We ran r2SCAN+U on K₂NpO₆Ta [Fm-3m] and found that its calculated least direct gap is 1.44 eV and its calculated band gap with spin-orbit coupling is 1.17 eV. We ran HSE06 hybrid DFT on F₈Na₂SrU [I-4m2] and found that its calculated least direct gap is 3.43 eV.